Computed values

At the HISS level, SbSO in I4/mmm (+2% uniaxial strain along [110], other dimensions held) (remark: doubtful) shows a calculated bandgap of 0.6 eV.